Calculated properties

LDA + Landauer transport run on Co impurity at the hcp Ru (10-13)[1-210] symmetric tilt GB, substituting for Ru, 1.5 solute atoms per nm² (remark: the same calculation in r2SCAN missed its lab check on pure metals' clean boundaries; the functionals differ widely on the added resistance; what a magnetic solute adds depends strongly on the functional; the functionals differ on the solute's moment; may not be converged; its magnetic state is unsure) finished: RA_doped − RA_clean = 0.005 fΩ m², Sharvin-corrected specific resistance = 0.323 fΩ m², mean probability of electron backscattering at the interface = 36.3 %, areal Landauer conductance = 1.122 ×10¹⁵ S/m²
PBEsol + Landauer transport run on interstitial C impurity at the asymmetric Σ75 grain boundary (3 -4 0)/(2 -11 10) of bcc Mo, misorientation angle 52.2°, site ranked 1 of 140 from the most stable by a learned potential, 0.67 solute atoms per nm² (remark: the same calculation in r2SCAN missed its lab check on pure metals' clean boundaries) finished: RA_doped − RA_clean = 0.020 fΩ m², Sharvin-corrected specific resistance = 0.926 fΩ m², electron reflection coefficient R (mean), (3 -4 0) side incidence = 53.3 %, electron reflection coefficient R (mean), (2 -11 10) side incidence = 52.6 %, areal Landauer conductance = 0.5719 ×10¹⁵ S/m²
r2SCAN + Landauer transport run on N at the Σ5 (310)[001] symmetric tilt grain boundary in fcc Cu, interstitial, 1.24 solute atoms per nm² (remark: this method missed its lab check on pure metals' clean boundaries; may not be converged) finished: RA_doped − RA_clean = 0.195 fΩ m², Sharvin-corrected specific resistance = 0.348 fΩ m², mean probability of electron backscattering at the interface = 28.5 %, areal Landauer conductance = 0.8192 ×10¹⁵ S/m²
PBEsol + Landauer transport run on copper at a Σ5 (001) twist grain boundary in face-centered cubic rhodium, substituting for Rh, 1.38 solute atoms per nm² (remark: the same calculation in r2SCAN missed its lab check on pure metals' clean boundaries; may not be converged) finished: RA_doped − RA_clean = 0.019 fΩ m², Sharvin-corrected specific resistance = 0.440 fΩ m², mean probability of electron backscattering at the interface = 51.0 %, areal Landauer conductance = 1.159 ×10¹⁵ S/m²
r2SCAN + Landauer transport run on RuAl (CsCl prototype) with Al replaced by Mg at the Σ5 [001](310) STGB, 1.18 solute atoms per nm² (remark: this method missed its lab check on pure metals' clean boundaries; may not be converged) finished: RA_doped − RA_clean = 0.040 fΩ m², Sharvin-corrected specific resistance = 2.43 fΩ m², mean probability of electron backscattering at the interface = 76.1 %, areal Landauer conductance = 0.3129 ×10¹⁵ S/m²
PBEsol + Landauer transport run on Si_Al substitution at the Σ3 (111)[1-10] STGB in CsCl-type NiAl, 7.04 solute atoms per nm² (remark: the same calculation in r2SCAN missed its lab check on pure metals' clean boundaries; may not be converged) finished: RA_doped − RA_clean = 0.213 fΩ m², Sharvin-corrected specific resistance = 0.892 fΩ m², mean probability of electron backscattering at the interface = 49.1 %, areal Landauer conductance = 0.5511 ×10¹⁵ S/m²
PBEsol + SOC + Landauer transport run on Ag at the Σ5 (210)[001] symmetric tilt grain boundary in fcc Ir, substituting for Ir, 6.05 solute atoms per nm² (remark: the same calculation in r2SCAN missed its lab check on pure metals' clean boundaries; may not be converged) finished: RA_doped − RA_clean = 0.374 fΩ m², Sharvin-corrected specific resistance = 0.871 fΩ m², mean probability of electron backscattering at the interface = 63.0 %, areal Landauer conductance = 0.7239 ×10¹⁵ S/m²